DFT results

compound, system, functional, remark, thermodynamic transition level ε(+2/0) relative to the 4H-SiC valence band maximum [eV]
Si vacancy with added 2 H near the interface of nitrided SiO2 on 4H-SiC(11-20), site 2.2 Å into 4H-SiC from slab interface 1, hybrid DFT (HSE06), one site in one model; the defect moves or rebonds away from this site; includes a wider rearrangement of the stack; a broken-symmetry spin state; this method missed its lab check, 0.74